gaseous Si(iPr)F3, name: trifluoro(isopropyl)silane by ωB97M-V//ωB97X-D3(BJ) -> weight of C-centered 2p orbitals in the vertical-ionization hole orbital 54 %, weight of H-centered 1s orbitals in the vertical-ionization hole orbital 22 %, weight of F-centered 2p orbitals in the vertical-ionization hole orbital 11 %, weight of Si-centered 3s orbitals in the vertical-ionization hole orbital 6 %, weight of Si-centered 3p orbitals in the vertical-ionization hole orbital 4 %, hole-orbital RMS radius (vertical ionisation) 1.8 angstrom
adsorbed PH$_{3}$ on 4H-SiC(0001):OH with every surface Si site bearing one OH, associative (non-dissociative) adsorption at 1.02 nm⁻² by HSE06-D3//r²SCAN+rVV10 (remark: not checked against measurements; an idealized termination) -> binding energy to the surface (negative if bound) -0.23 eV
polar orthorhombic (Pca21) ZrO$_{2}$ with Ti on 6.25% of the cation sites, in-plane lattice fixed to the polar phase's (001) plane at +2% biaxial strain, most stable orientation of this phase, one Zr$_{30}$Ti$_{2}$O$_{64}$ special quasirandom structure by r²SCAN+rVV10 -> effective coordination number around Ti 5.4, mean bond distance of Ti to its bonded neighbours 1.978 angstrom, effective coordination number around Zr 6.5, mean bond distance of Zr to its bonded neighbours 2.146 angstrom, effective coordination number around O 3.2, mean bond distance of O to its bonded neighbours 2.132 angstrom
alpha-quartz SiO2 (space group P3221), B on Si's site next to Ge on Si's site, charge -1, atom: B with 4 O at 1.47 to 1.49 Å, part of the defect by r²SCAN ΔSCF (remark: such values missed their lab check, which had only other elements) -> ΔE$_{B}$(B 1s) relative to B_Si (q = -1) -0.05 eV, initial-state component of the B 1s XPS chemical shift, referenced to boron substituting for silicon in the -1 charge state 0.04 eV, B 1s XPS shift due to final-state effects (referenced to boron substituting for silicon in the -1 charge state) -0.09 eV
amorphous In-Zn oxide (In:Zn = 1:3), H atom (neighbours Zn at 1.70 Å (which has 2 O), Zn at 1.71 Å (3 O); nearest O at 2.91 and 2.93 Å) at an O vacancy holding two H (charge +1; as two H on metals; the missing O was bonded to 4 Zn; nearest metals Zn at 1.7 Å, Zn at 2.0 Å, Zn at 2.5 Å, Zn at 3.2 Å and Zn at 3.5 Å) by LAK on r²SCAN geometries (remark: a learned potential made the glass; the structure isn't a minimum in HSE06; this form is never the stable one in HSE06) -> isotropic ¹H HFCC 21.1 MHz, ¹H hyperfine interaction along the principal axis of weakest coupling 19.0 MHz, ¹H hyperfine coupling tensor principal component (intermediate in magnitude) 21.1 MHz, ¹H hyperfine interaction along the principal axis of strongest coupling 23.2 MHz
reaction Rh(C2H4)2(acac)(g) → Rh(s) + 7/2 C2H4(g) + 2 CO(g) + 1/2 H2(g), acac: acetylacetonate by ωB97M(2) with measured sublimation enthalpies (remark: the same calculation in ωB97M-V missed its lab check) -> reaction enthalpy ΔH at T = 298 K 2.49 eV
a-InGaZnO (In:Ga:Zn = 5:1:6), nearest metal to an H on metal at an O vacancy holding one H (charge +1) by LAK ΔSCF on r²SCAN geometries (remark: not checked against measurements; a learned potential made the glass; without the cell's charged background, about 0.2 eV higher per unit of positive charge; some sites include a lasting rearrangement of the glass) -> avg. ΔBE(Zn 2p) (4 Zn sites, vs. mean Zn BE of the defect-free film) 0.21 eV, Zn 2p XPS binding-energy shift from the element's average in the defect-free film (lowest of 4 sites occupied by Zn) 0.06 eV, highest Zn 2p core-level shift among 4 Zn sites, relative to the mean Zn 2p binding energy of the defect-free film 0.34 eV
RuH⁻ + CO⁺ ion-pair channel of gas-phase RuH(CO) under electron impact by r²SCAN-D4//ωB97X-D3(BJ) (remark: not checked against measurements) -> thermochemical onset at 0 K 15.68 eV